Calculated properties

2,3-dimethylbutadiene (dmbd) ligand-loss step Ru(dmbd)(CO)3* → Ru(CO)3* + dmbd* on Ru(0001) precovered with 7.5 CO per nm², 1.59 nm² cell, dmbd: 2,3-dimethylbutadiene; rev-vdW-DF2 (remark: this method missed its lab check on clean surfaces' barriers; the clean surface's value is doubtful; DFT didn't follow the whole path; an earlier saddle may be higher); energy of the transition state less that on the clean surface, both relative to the gas 1.43 eV
(CH3)2NNH2* → CH3N(CH2)NH2* + H* on Ir(111) at a MeCp precoverage of 1.9 nm⁻², 1.61 nm² cell; RPBE//rev-vdW-DF2 (remark: the clean surface's cell may differ in width); energy of the transition state less that on the clean surface, both relative to the gas 0.90 eV
Langmuir–Hinshelwood step RhCl(PF3)2* + H* → Rh(PF3)2* + HCl* on the (211) surface of Rh precovered with 11.2 H per nm², 1.78 nm² cell; RPBE//rev-vdW-DF2 (remark: the clean surface was searched harder than the layer; only an estimate, as no saddle converged; a reactant or product has no intact minimum; the clean surface's value is doubtful); energy of the transition state less that on the clean surface, both relative to the gas 1.15 eV
reaction Mo(CH2CHCH2)Cp(CO)2* → Mo(CH2CCH2)Cp(CO)2* + H* on Mo(321) precovered with 10.8 NH per nm², 1.67 nm² cell; optB88-vdW//rev-vdW-DF2 (remark: the same calculation in rev-vdW-DF2 missed its lab check on clean surfaces' barriers; the clean surface was searched harder than the layer; it binds differently on the clean surface); energy of the transition state less that on the clean surface, both relative to the gas 4.96 eV